Crystal & Case & Theory & Remark & Infrared intensity (per cell, field normal to the surface) [km/mol] \\
\hline
hydroxylated (101) face of α-cristobalite SiO2 with 4.9 OH nm⁻² present as single silanols & band of the Si-O stretch of O bonded to Hf and Si (mixed with the Hf-O stretch of O bonded to Hf and Si; one mode per cell) at the reacting site after the step O-HfBr3* + H2O → O-HfBr2(OH)* + HBr (earlier: HfBr4 binds at O-H and loses Br as HBr), simulation cell of 1.6 nm² & rev-vdW-DF2 & not checked against measurements; the product may have lower forms & 340 \\